HSE06 hybrid DFT predicts that F4KLa (space group I41/amd) has a computed E_gap of 9.25 eV. PBEsol Born-Oppenheimer dynamics predicts that Ga knocked out of GaAs at −1% strain has an atomic displacement threshold energy (Ed) of 7.41 eV. r2SCAN meta-GGA gives tetragonal BaCN2 a computed smallest direct band-gap energy Eg,dir of 3.23 eV. r2SCAN meta-GGA gives Au5MgMnZn3 (space group P63mc) a theoretical density of 12.48 g/cm³, a ΔE vs. competing phases of 10 meV atom⁻¹, an atomisation energy per atom of 2.97 eV per atom and a density of states at the Fermi level of 0.29 per eV per atom. r2SCAN meta-GGA predicts that BaZn2O3 (space group Immm) has a magnetic moment per atom of 0.00 μB/atom. r2SCAN+rVV10 predicts that F7SnTl (space group P21) has a ΔE vs. competing phases of 10 meV atom⁻¹. r2SCAN meta-GGA gives CuI-V a high-frequency dielectric constant ε∞ (r2SCAN) of 5.88. Experimentally, CuI (zincblende, F-43m) has an electronic permittivity of 5.5. r2SCAN+rVV10 predicts that PbYCuS3 (space group Pnma) has a hole effective mass in the heaviest direction of 4.33 m₀, an energy separation to the next band at the valence band maximum of 0.08 eV, a smallest vertical gap to the next band up among states near the conduction band edge of 0.00 eV, a minimum splitting between the top two valence bands near the VBM of 0.00 eV, an energy separation between the CBM and the opposite-spin conduction band edge of 0.00 eV and an energy separation between the VBM and the opposite-spin valence band edge of 0.00 eV. HSE06 hybrid DFT gives K4Ca(CN2)3 (space group R-3m) a computed E_gap of 4.39 eV. r2SCAN meta-GGA gives a (110)-oriented CaLuPt2 surface (space group Pm-3m) a specific surface energy of 1.08 J/m^2. r2SCAN meta-GGA predicts that Ca3Y3Pd6H (space group R3) (no spin) has a theoretical density of 6.19 g/cm³, an atomisation energy per atom of 4.25 eV per atom and a density of states at the Fermi level of 0.314 per eV per atom. r2SCAN meta-GGA predicts that Cs2SrH4 (space group I4/mmm) has a cell volume per atom of 26.2 Å3/atom. VASP (PBEsol with hybrid band edges) gives a cubic GaN crystal with 10^16.5 magnesium atoms per cubic centimeter, grown at 1150 °C and anion share 1 in a hydrogen ambient of 10^−1 bar and subsequently heat-treated at 800 °C (remark: hydrogen from H2 or its compound with the anion, whichever gives it the lower chemical potential) an acceptor ionization energy EA of 0.127 eV. HSE (25% exact exchange in Si, 33% in Ge) defect energies with mass action predicts that 650 °C-grown Ge_(1−x)Si_x:Ga (x = 5%, Ga concentration 10^20.11 cm⁻³) (remark: an upper limit) has a decimal logarithm of the compensation charge density in cm⁻³ of 12. r2SCAN meta-GGA gives a (110)-oriented Ba2BiPd surface (space group Fm-3m) an E_vac − EF of 2.38 eV. r2SCAN+rVV10 predicts that CaF6Pt (space group P-31c) has a theoretical density of 5.12 g/cm³, a ΔE vs. competing phases of -80 meV atom⁻¹ and an atomisation energy per atom of 4.31 eV per atom. In experiments on CaF6Pt (LiSbF6 type, R-3), the density is 4.86 g/cm³ (powder).